Computed values

* Mg3SSe2 (space group Immm): MS0 calculated energy gap 2.66 eV
* Ti5Ta (space group P-62m, #189), +2.4% axial strain in the [0001] direction: r²SCAN unit-cell parameter a 5.043 angstrom, unit-cell edge length c 4.812 angstrom, ρ 6.585 g/cm^3, avg. NN distance rNN 2.899 angstrom, shortest Ta–X distance (X in the first shell) 2.911 angstrom, maximum distance from Ta to its first-shell neighbors 2.927 angstrom
* ordered Cs0.75Na0.25Te (space group Immm, #71), -0.8% axial strain in the [001] direction: GGA-PBEsol (remark: doubtful: the gap is so narrow that the bands may be crossed or inverted) calculated energy gap 0.10 eV
* C5H5NO3S (space group P21/c, #14): r²SCAN+D3(BJ) calculated energy gap 3.13 eV
* YNi4B (space group P6/mmm), at 10 GPa: r²SCAN+rVV10 density of states within about 0.4 eV of the Fermi energy 0.519 states/eV per atom
* HgIn4P4Se (space group R3m, #160), at the lattice parameters of HgIn4P4S: HSE calculated energy gap 1.17 eV
* ScTiCu (space group Cmmm): r²SCAN (remark: doubtful) mean atomic volume 17.3 Å³ per atom
* Cd3SnSe2Te2 (space group R3m, #160): PET-MAD-S 1.6 (machine-learned potential) mean atomic volume 26.5 Å³ per atom